Formula & System & Functional & Remark & Quadrupole coupling C_Q of ¹⁷O [MHz] & Field-gradient asymmetry η \\
\hline
amorphous InGaZnO4 of low density (5.53 g/cm³) & O atom (bonded to 2 In and 1 Ga; 2.47 Å from the defect) at interstitial H (charge -1; as a hydroxyl; nearest metals Zn at 2.5 Å, Zn at 2.5 Å, In at 2.6 Å, Ga at 2.7 Å and Ga at 2.9 Å) & DFT-r2SCAN & such values missed their lab check; a learned potential made the glass; metals trap two of the electrons, and in HSE06 such forms are almost never as stable as charge +1 & 5.12 & 0.48 \\